DFT results

formula, space group, functional, remark, mean electronic relative permittivity, long-wavelength refractive index (mean over directions)
trigonal Pb3SnCs4Sb4, P3m1, GGA-PBEsol, doubtful, 14.79, 3.845